First-principles data

We ran RPBE on r2SCAN geometries on the recoil ejection of Cl from the surface of bare p(2×2) buckled-dimer (100) surface of silicon modified by adding 6.8 HCl per square nanometer (kick along the outward normal to the Cl atom, which has 1 Cl-Si bond to the surface and is outermost, 1.18 nm² cell at 0 K) (remark: the same calculation in r2SCAN missed its lab check on differences between elements' cohesive energies) and found that its energy to remove a neutral Cl atom to infinity without relaxation is 4.13 eV.
When Y on Zr's site in HfZrO4 (Pc) (net spin 2 μB at charge +1 and 1 μB at charge 0) is calculated with HISS (remark: the same atoms are lower as another defect; the host itself traps this carrier about as well; this method missed its lab check), the transition level ε(+1/0) measured from the VBM is 0.94 eV and the transition level ε(+1/0) measured down from the CBM is 5.55 eV.
We ran HSE06-D3(BJ)//r2SCAN+rVV10 on the reaction O-WF5* + H2S → O-WF4(SH)* + HF (co-reactant's ligand exchange; following O-H* + WF6 → O-WF5* + HF; the grafted W is bonded to one O of the surface) on α-cristobalite SiO₂(101) with a single-silanol surface concentration of 4.9 × 10¹⁴ cm⁻² (1.63 nm² cell) (remark: r2SCAN+rVV10 missed its lab check on barriers; a higher saddle may lie on the way) and found that its barrier height ΔE‡ referenced to the adsorbed reactant state is 1.09 eV, its transition-state energy relative to the separated reactants is 0.65 eV, its reverse activation energy relative to the adsorbed products is 0.56 eV and its maximum rise in energy from any state to a later one on the full reaction and desorption profile is 1.09 eV.
When NiCl adsorbed on Al/Ni-terminated NiAl(110) precovered with 7.5 CH3 per nm² (0.94 nm² cell) is calculated with rev-vdW-DF2 (remark: the layer rearranges into a lower form than its reference; an adsorbed state may be short-lived), the minimum bond length from adsorbed-species nickel to surface aluminum is 2.40 Å, the shortest Ni(adsorbate)–Ni(surface) bond length is 2.43 Å, the minimum bond length from adsorbed-species chlorine to surface nickel is 2.46 Å and the d_Ni–Cl of the adsorbed species is 2.14 Å.
When an O atom (bonded to 1 In and 3 Zn; 3.49 Å from the defect) at interstitial H (charge -1; as H on metal; nearest metals Zn at 1.7 Å, Zn at 1.7 Å, Zn at 2.9 Å, Zn at 3.1 Å and Zn at 3.2 Å) in non-crystalline In-Zn oxide of metal composition In:Zn = 1:5 is calculated with r²SCAN (remark: such values missed their lab check; a learned potential made the glass; usually not the lowest form at this charge), the ¹⁷O quadrupolar coupling constant C_Q is -2.42 MHz and the EFG asymmetry parameter η is 0.34.
When a Mg–N defect pair (MgAl–NO) in alpha-Al₂O₃ (charge +1, spin 1/2, about C1 symmetry, nucleus: N with 1 O at 1.42 Å, 2 Al at 1.93 to 2.06 Å and 1 Mg at 2.15 Å, part of the defect and with the most spin) is calculated with DD-PBE0 on HSE06 geometries, the a_iso(¹⁴N) is 34.2 MHz, the nitrogen-14 anisotropic hyperfine parameter (A∥ − a)/2 is 40.5 MHz, the e²Qq/h (¹⁴N) is -7.67 MHz and the Voronoi spin population of the atom is 0.760 electrons.
When a Si–Ti defect pair (SiAl–TiAl) in Al1 N1 (charge -1, spin 3/2, about C1 symmetry, nucleus: Si with 4 N at 1.68 to 1.79 Å, part of the defect, 3.21 Å from the atom with the most spin) is calculated with r2SCAN on HSE06 geometries, the Voronoi spin population of the atom is 0.035 electrons.
We ran DFT-LDA on (Sr, Zr) co-substituted perovskite CaTiO₃ (2 Sr on Ca sites and 2 Zr on Ti sites per 8 formula units) (one quasi-random cell, stress-free, space group Cc) (remark: not checked against measurements) and found that its calculated energy gap is 2.67 eV.
We ran LAK + Landauer transport on the symmetric tilt grain boundary in hcp Zr with tilt axis [11̄00] and grain boundary plane (112̄5) (remark: the same calculation in r2SCAN missed its lab check; may depend on the cell's size; the boundary changed form in its last relaxation) and found that its areal resistance is 4.00 fΩ m², its average reflection probability R is 68.4 % and its Landauer–Büttiker conductance per unit area is 0.1709 ×10¹⁵ S/m².
We ran r2SCAN on HSE06 geometries on a substitutional Co atom (CoC) in cubic diamond (C) (charge -1, spin 1, about C3v symmetry, nucleus: C with 4 C at 1.53 to 1.55 Å, 3.86 Å from the atom with the most spin, mean of 3 alike) (remark: in a test radical the isotropic part was over 25% off the all-electron value) and found that its A_iso(¹³C) is 5.73 MHz and its ¹³C anisotropic hyperfine parameter b (A∥ = a + 2b) is 0.73 MHz.
When an O atom (bonded to 4 In; 3.28 Å from the defect) at an O vacancy (charge +2; the missing O was bonded to 4 In; nearest metals In at 2.1 Å, In at 2.3 Å, In at 2.6 Å, In at 2.7 Å and In at 3.3 Å) in amorphous form of In₂O₃ is calculated with LAK on r2SCAN geometries (remark: such values missed their lab check; a learned potential made the glass), the ¹⁷O quadrupolar coupling constant C_Q is 1.03 MHz.
When the reaction Mo(N(CH3)2)4* + H* → Mo(N(CH3)2)3* + HN(CH3)2* on Mo/Si-terminated tetragonal MoSi2(110) is calculated with harmonic transition-state theory on RPBE//rev-vdW-DF2 (remark: the saddle is only one stage's, and another may be higher; DFT didn't follow the whole path), the log10(k_f/s⁻¹) at 200 °C, per site at unit coverages is 0.0, the log10(k_f/s⁻¹) at 300 °C, per site at unit coverages is 2.2, the log10(k_f/s⁻¹) at 400 °C, per site at unit coverages is 3.9 and the log₁₀(k_−1/s⁻¹), reverse step, per site with θ = 1 for each reacting adsorbate, T = 300 °C is -12.0.